## Cu4S6SnZr (#8)
hybrid DFT (HSE06) results
remark: doubtful: it includes the strain energy of another functional's geometry
formation energy referenced to the Imm2 phases of Cu2SnS3 and Cu2ZrS3: 45.06 meV/atom